Computed values

At the rev-vdW-DF2 level, subsurface interstitial O under the Si/Ti-terminated TiSi(210) surface (axes b < c < a, the most weakly bound atom of an adsorbed layer of 5.1 O atoms/nm² (5 per cell), with the others left on the surface, most stable site 2.15 to 4.3 Å deep) shows a magnitude of the largest host-atom displacement from all O in the simulation cell of 0.34 Å and a host-lattice strain energy per cell due to all O atoms of 1.65 eV.
At the rev-vdW-DF2 level, subsurface F_i in Nb(110) (1.6 F atoms/nm², most stable site up to 2.15 Å deep) shows a greatest distance moved by a host atom of 0.43 Å and a host strain energy E_strain of 1.51 eV.
According to rev-vdW-DF2, the transition state for diffusion of Cl into the Si-terminated tetragonal MoSi2(112) surface (1.2 Cl atoms/nm², between its most stable site on the surface and that up to 2.15 Å deep) (remark: the saddle leads to a state with a displaced host atom) has a greatest distance moved by a host atom of 1.73 Å and a host strain energy E_strain of 5.69 eV.
At the rev-vdW-DF2 level, the TS for N penetration into the Co/Si-terminated CoSi(100) surface (the most weakly bound atom of an adsorbed layer of 5.1 N atoms/nm² (4 per cell), with the others left on the surface, between its most stable site on the surface and that up to 2.15 Å deep) (remark: the saddle leads to a state with a displaced host atom) shows a magnitude of the largest host-atom displacement from all N in the simulation cell of 1.46 Å and a host-lattice strain energy per cell due to all N atoms of 2.36 eV.
At the rev-vdW-DF2 level, the TS for F penetration into the Ni/Si-terminated NiSi(010) surface (axes b < a < c, 1.7 F atoms/nm², between its most stable site up to 2.15 Å deep and that 2.15 to 4.3 Å deep) (remark: the saddle leads to a state with a displaced host atom) shows a greatest distance moved by a host atom of 1.02 Å and a host strain energy E_strain of 2.98 eV.
According to rev-vdW-DF2, Cl incorporated interstitially just under the mixed Al–Co termination of CoAl(110) (1.5 Cl atoms/nm², most stable site 2.15 to 4.3 Å deep) (remark: magnetic, but relaxed without spin) has a greatest distance moved by a host atom of 1.13 Å and a host strain energy E_strain of 3.87 eV.
According to rev-vdW-DF2, an adsorbed F atom on Al3Ti(110) with Al termination (the most weakly bound atom of an adsorbed layer of 5.7 F atoms/nm² (4 per cell), with the others left on the surface, most stable site) has a magnitude of the largest host-atom displacement from all F in the simulation cell of 0.65 Å and a host-lattice strain energy per cell due to all F atoms of 1.07 eV.
According to rev-vdW-DF2, subsurface H_i in Pt(111) (the most weakly bound atom of an adsorbed layer of 10.6 H atoms/nm² (5 per cell), with the others left on the surface, most stable site up to 2.15 Å deep) has a magnitude of the largest host-atom displacement from all H in the simulation cell of 0.43 Å and a host-lattice strain energy per cell due to all H atoms of 0.52 eV.
At the rev-vdW-DF2 level, the transition state for diffusion of F into the N-terminated ε-TaN(10-11) surface (1.2 F atoms/nm², between its most stable site on the surface and that up to 2.15 Å deep) (remark: the saddle leads to a state with a displaced host atom) shows a greatest distance moved by a host atom of 0.96 Å and a host strain energy E_strain of 2.11 eV.
According to rev-vdW-DF2, the transition state for diffusion of O into the TiN(100) surface (1.4 O atoms/nm², between its most stable site on the surface and that up to 2.15 Å deep) has a greatest distance moved by a host atom of 1.41 Å and a host strain energy E_strain of 2.91 eV.
At the rev-vdW-DF2 level, B at a subsurface interstitial site of Si-terminated ZrSi2(021) (axes c < a < b, 1.6 B atoms/nm², most stable site 2.58 to 5.16 Å deep) (remark: metastable, as a structure with a displaced host atom lies lower) shows a greatest distance moved by a host atom of 0.20 Å and a host strain energy E_strain of 0.32 eV.
According to rev-vdW-DF2, the atomic B adsorbate on the Ir(100) slab (1.7 B atoms/nm², most stable site) (remark: the real surface reconstructs, unlike this one) has a greatest distance moved by a host atom of 0.10 Å and a host strain energy E_strain of 0.24 eV.